Simulation summary

[PBEsol ΔSCF on r2SCAN+rVV10 geometries] Pd(111) (clean surface), surface Pd atom (bonded to H and 9 Pd; 0.1 Å above the adsorbate-free surface's top heavy atom; one of 2 alike) beside reacted SiHCl3 (split into Cl3Si (on Pd) and H (on Pd)), at a coverage of 0.95/nm² (remark: its lab check passed, but had no case like this; other products may be lower): Pd 3d5/2 core-level binding energy (CLBE, Fermi-level reference, aligned to one measured peak) = 335.03 eV, XPS chemical shift of Pd 3d5/2 from the substrate component = -0.05 eV